* product complex of the gas-phase protolysis Rh(CH2CHCHCH2)Cp + HCl → Rh(CH2CHCHCH2)Cl + CpH, singlet state: ωB97X-D3(BJ) ΔS with respect to the free reactants at 298 K and 1 bar -154.5 J/(mol K), overall charge on the first reactant's atoms by Hirshfeld (stockholder) partitioning 0.34 e
* product complex of the gas-phase abstraction Ru(CH2CHCH2)2(cod) + CH3 → Ru(cyclo[CH2CH2CHCHCH2CHCHCH])(CH2CHCH2)2 + CH4, doublet; cod: 1,5-cyclooctadiene: ωB97X-D3(BJ) ΔS with respect to the free reactants at 298 K and 1 bar -83.9 J/(mol K), overall charge on the first reactant's atoms by Hirshfeld (stockholder) partitioning 0.05 e, total spin population on the atoms of the first reactant 0.99